Calculated properties

(010)-oriented In₂LaPd₈ surface (P1̄, No. 2), 18.5 Å thick film by N12 => electronic density of states near the Fermi level (within about 0.2 eV) 0.410 states/eV per atom
(001)-oriented CoPt₂ surface (I4₁/amd, No. 141), 22.9 Å thick film by GGA-PBEsol => electronic density of states near the Fermi level (within about 0.2 eV) 1.256 states/eV per atom, near-E_F spin polarization -52.04 %, largest local spin magnetic moment μ_spin 2.082 Bohr magnetons
PdAgZn2 (Fm-3m), (110) surface, 10.8 Å film by HISS => electronic density of states near the Fermi level (within about 0.2 eV) 0.271 states/eV per atom
(010)-oriented Fe₃NiPt₂ surface (C2/m, No. 12), 7.9 Å thick film by HSE12s => electronic density of states near the Fermi level (within about 0.2 eV) 0.265 states/eV per atom, near-E_F spin polarization -0.78 %, largest local spin magnetic moment μ_spin 3.579 Bohr magnetons